At the r²SCAN level, CaO2 [Pa-3, no. 205] shows a ΔH_f of -2.09 eV per atom. When CaO2 (I4/mmm) is measured, the formation enthalpy is -157.5 kcal/mol. At the r²SCAN level, AuTi3C2 [P63/mmc, no. 194] shows a ΔH_f of -0.85 eV per atom. At the r2SCAN+rVV10 level, BiOI [R-3m] shows a ΔH_f of -0.97 eV per atom. At the r²SCAN level, CrAuTe2 [R-3m, no. 166] shows a ΔH_f of -0.27 eV per atom.